Simulation summary

Within r2SCAN+D4, GeNb9O9Cl20F [No. 1] is found to have a shear modulus of 16 GPa and a Young's modulus of 38 GPa. Within DFT (r2SCAN), MnSe [P63/mmc] is found to have a shear modulus of 36 GPa and a Young's modulus of 92 GPa. TaAg3S4 [No. 215] was studied in DFT (r2SCAN), where its shear modulus equals 11 GPa and its Young's modulus equals 28 GPa. Within DFT (r2SCAN), NbP2 [No. 36] is found to have a shear modulus of 84 GPa and a Young's modulus of 212 GPa. As2Se3 [No. 166] was studied in r2SCAN+D4, where its shear modulus equals 24 GPa and its Young's modulus equals 60 GPa. Experiment gives As2Se3 (amorphous) a shear modulus of 6.87 GPa (glass, listed for glass transition range). Experiment gives As2Se3 (amorphous, glass) a Young's modulus of 18.3 GPa. Mg2CuSe6 [No. 147] was studied in r2SCAN+rVV10, where its shear modulus equals 26 GPa and its Young's modulus equals 69 GPa. Cd2RuSb [No. 136] was studied in DFT (r2SCAN), where its shear modulus equals 43 GPa and its Young's modulus equals 110 GPa. MoB2S4 [No. 156] was studied in r2SCAN+rVV10, where its shear modulus equals 43 GPa and its Young's modulus equals 104 GPa.